Simulation summary

Calculations on the fifth intermediate in the aqueous cleavage of the Si-N bond of Si(NH2)2(OH)-N(SiH3)2 (a cluster model of silicon nitride) by HF (3 further explicit waters, etchant at 1 mol/L, associative path; at this point: adduct) with B3LYP-D4/C-PCM yield a Si–N(leaving group) distance of 2.087 Å, a length of the new Si-F bond of 1.740 Å and an angle of the new bond relative to the bond to the leaving group of 86 °.